| Crystal | Symmetry | Functional | Remark | net spin moment [μB/atom] |
|---|---|---|---|---|
| ZnCo2Ti | Fm-3m | r2SCAN | - | 0.00 |
| Ba2ZnTeO6 | R-3m | HSE06 | - | 0.00 |
| TiRuF8 | P21/c | r2SCAN+U | - | 0.00 |
| PtScN | P4/nmm | r2SCAN | - | 0.00 |
| ThLaSb | P4/nmm | r2SCAN+rVV10 | the magnetic order is undecided | 0.10 |
| AuAlS2 | I-42d | r2SCAN | - | 0.00 |
| Y2In3N5 | P21 | r2SCAN | - | 0.00 |
| InYTe2 | R-3m | r2SCAN+rVV10 | - | 0.00 |
| NpLiF6 | Fm-3m | r2SCAN | the magnetic order is undecided | 0.25 |
| Hf2Ti2Nb2Mo3 | I4/mmm | PBE | - | 0.00 |
| BaFeSb2 | P4/nmm | PBE | - | 0.00 |
| FeV3Zr2 | R-3m | r2SCAN | - | 0.18 |